Calculated properties

The band of the skeletal bend at N bonded to two C and Hf (mixed with the skeletal bend at Hf bonded to two N and two O; one mode per cell) at the reacting site before the step O-H* + (O)2Hf(NEtMe)2* → (O)3Hf(NEtMe)* + HNEtMe (earlier: Hf(NEtMe)4 binds at O-H and loses NEtMe as HNEtMe, then the grafted group loses NEtMe as HNEtMe to another O-H) on amorphous SiO2 with 4.1 OH/nm² (1.5 nm² supercell) was studied in DFT-PBEsol (remark: not checked against measurements; one small patch, and a learned potential made the glass; rough, from few k-points), where its total in-plane IR intensity per cell (both components added) equals 3.9 km/mol.